DFT results

formula; space group; system; theory; result
ordered Mg0.5Zn0.5S; P4/mmm; using the MgZnSe2 cell parameters; DFT (PBE); "mean distance to the nearest neighbour 2.721 Å; mean distance from the S site to its 6 nearest neighbours 2.722 Å"
Hf3Se5S; -; sheet, +0.8% biaxial strain in its plane; DFT (PBE); "mean distance to the nearest neighbour 2.633 Å; height between the outermost atoms 3.152 Å; shortest distance from S to its first shell of neighbours 2.557 Å; longest distance from S to its first shell of neighbours 2.557 Å"
HfN2V; Pmmm; biaxially strained by -2.25% in the (001) plane, cell otherwise fixed; DFT (PBE); "mean distance to the nearest neighbour 2.154 Å; shortest distance from N to its first shell of neighbours 2.154 Å; longest distance from N to its first shell of neighbours 2.189 Å"
HfN2Ta; P4/mmm; using the HfWN2 cell parameters; DFT (PBEsol); "mean distance to the nearest neighbour 2.200 Å; mean distance from the Ta site to its 6 nearest neighbours 2.202 Å"
ScZnInO4; R3m; +4.5% shear strain between [0001] and [11-20]; DFT (PBEsol); "mean distance to the nearest neighbour 2.024 Å; shortest distance from O to its first shell of neighbours 1.958 Å; longest distance from O to its first shell of neighbours 2.244 Å"
HfSe4W; -; 2D sheet; DFT (PBE); "mean distance to the nearest neighbour 2.592 Å; height between the outermost atoms 3.469 Å; lattice constant a 3.462 Å; lattice constant b 6.100 Å; mean distance from the Hf site to its 6 nearest neighbours 2.675 Å"
B5N3P2; R3m; on the lattice of B5N3As2; DFT (PBEsol); "mean distance to the nearest neighbour 1.685 Å; mean distance from the P site to its 4 nearest neighbours 1.902 Å"
BPd5; I4/mmm; +2.4% strain along the [110] axis, no transverse cell relaxation; DFT (PBE); "mean distance to the nearest neighbour 2.265 Å; shortest distance from B to its first shell of neighbours 1.978 Å; longest distance from B to its first shell of neighbours 2.254 Å"
Mg3SSe7Zn5; Pm; biaxially strained by +3% in the (010) plane, cell otherwise fixed; DFT (PBE); "mean distance to the nearest neighbour 2.521 Å; shortest distance from Se to its first shell of neighbours 2.524 Å; longest distance from Se to its first shell of neighbours 2.685 Å"
GeO8Si2W; C2/m; +1% strain along the [010] axis, no transverse cell relaxation; DFT (PBEsol); "mean distance to the nearest neighbour 1.831 Å; shortest distance from W to its first shell of neighbours 1.964 Å; longest distance from W to its first shell of neighbours 1.980 Å"
BrCsI2Sn perovskite; P4/mmm; +2% strain along the [100] axis, no transverse cell relaxation; DFT (PBEsol); "mean distance to the nearest neighbour 3.243 Å; shortest distance from I to its first shell of neighbours 3.090 Å; longest distance from I to its first shell of neighbours 3.152 Å"
F4H3K; R-3c; +4.5% strain along the [1-100] axis, no transverse cell relaxation; DFT (PBE); "mean distance to the nearest neighbour 1.273 Å; shortest distance from K to its first shell of neighbours 2.771 Å; longest distance from K to its first shell of neighbours 2.844 Å"